DFT results

LaH2 (P63mc) by r²SCAN+rVV10 => net moment 0.2 μB per atom
Ge3 Hf2 Sb1(001) (Cmcm) by PET-MAD => adsorption energy of whole H2 by a learned potential, which relaxed the structures -0.41 eV